Computed values

Crystal; Symmetry; System; experiment; Functional; Remark; Result
Mg6B14O29PCl; F23; -; -; r2SCAN meta-GGA; -; net spin moment 0.00 μB per atom
TiBaO3; P6_3/mmc; -; "TiBaO3 (P4mm): Young's modulus = 110 GPa; TiBaO3 (tetragonal, P4mm): shear modulus = 67 GPa (293 K, polycrystal average from single-crystal data)"; r2SCAN meta-GGA; -; "shear modulus 72 GPa; Young's modulus (Y) 183 GPa"
KXe34F; P-6m2; (11-23) surface plane; -; r2SCAN+rVV10; -; E_surf 0.07 J/m2
Li12Nb2Sb2O15(O2); Cm; (20-1) surface; -; r2SCAN meta-GGA; -; E_surf 0.79 J/m2
TaMg2Na3O6; C2/m; -; -; r2SCAN meta-GGA; -; electronic contribution to the dielectric constant from r2SCAN 3.20
LaSi; Cmcm; -; -; r2SCAN meta-GGA; the magnetic order is undecided; net spin moment 0.07 μB per atom
Si2As2H7; P-1; -; -; r2SCAN meta-GGA; -; "ρ 1.94 g/cm^3; energy above the lowest-energy combination of other phases 77 meV/atom; energy of cohesion 2.82 eV atom⁻¹"
TaTi3CoO10; P-1; -; -; r2SCAN+U; -; formation energy per atom -2.90 eV atom⁻¹
Co16Ta3; R3; -; -; r2SCAN meta-GGA; -; volume 11.8 A^3/atom
GaZn2Ti; P4/mmm; no spin; -; r2SCAN meta-GGA; -; "ρ 7.04 g/cm^3; energy of cohesion 2.99 eV atom⁻¹; total DOS at the Fermi energy 0.345 per eV per atom"
anatase TiO2; I41/amd; (101) surface, slab: large; -; the study of adsorption in HSE06 (starting from r2SCAN's structures); -; "HSE06 adsorption energy of H2O -0.67 eV; HSE06 adsorption energy of NH3 -0.93 eV; HSE06-calculated ΔΔE_ads(H2O − NH3) 0.26 eV"
BaPdPtTlIn; P4/nmm; (113) surface; -; r2SCAN meta-GGA; -; E_surf 0.70 J/m2